* orthorhombic BiFeO₃: r2SCAN+U D_calc 8.64 g/cm3, energy relative to competing phases 23 meV per atom; vs measured: BiFeO3 (R3c): density 8.4 g/cm³
* SbPS4 (C2): r2SCAN+rVV10 D_calc 3.22 g/cm3, energy relative to competing phases 67 meV per atom, cohesive energy (E_coh) 3.36 eV/atom
* Ca₅Sb₂Te₂ (Cmce, No. 64): r2SCAN+rVV10 D_calc 4.15 g/cm3, energy relative to competing phases 33 meV per atom, cohesive energy (E_coh) 3.92 eV/atom
* Ca7Sn2Bi2 (R-3m): r2SCAN D_calc 3.97 g/cm3, energy relative to competing phases 22 meV per atom, cohesive energy (E_coh) 3.21 eV/atom
* NdBiTeO₆ (P2₁2₁2₁, No. 19): r2SCAN D_calc 7.35 g/cm3, energy relative to competing phases 4 meV per atom
* V₃N (R-3c, No. 167): r2SCAN D_calc 6.15 g/cm3, energy relative to competing phases 67 meV per atom, cohesive energy (E_coh) 5.46 eV/atom, N(E_F) 0.77 per eV per atom; vs measured: V3N (hexagonal): density 5.98 g/cm³
* K₃BaCoHf₄O₁₂ (P3m1, No. 156): r2SCAN+rVV10 D_calc 6.95 g/cm3, energy relative to competing phases 60 meV per atom, cohesive energy (E_coh) 6.42 eV/atom
* ScZrTc₂ (Fm-3m, No. 225): PBEsol D_calc 8.23 g/cm3, energy relative to competing phases 92 meV per atom, N(E_F) 0.97 per eV per atom
* KAlTe₂ (I4/mcm, No. 140): r2SCAN+rVV10 D_calc 4.21 g/cm3, cohesive energy (E_coh) 3.37 eV/atom
* RaRuO₄ (Pnma, No. 62): r2SCAN D_calc 6.22 g/cm3, energy relative to competing phases -2 meV per atom, cohesive energy (E_coh) 4.96 eV/atom
* Co₃Ge₃Si₄ (Im-3m, No. 229): r2SCAN D_calc 6.40 g/cm3, energy relative to competing phases 179 meV per atom, cohesive energy (E_coh) 4.58 eV/atom, N(E_F) 0.09 per eV per atom
* Li₈Mg₄Hg₃CdP₈ (P-4, No. 81): r2SCAN D_calc 4.19 g/cm3, energy relative to competing phases 24 meV per atom, cohesive energy (E_coh) 2.69 eV/atom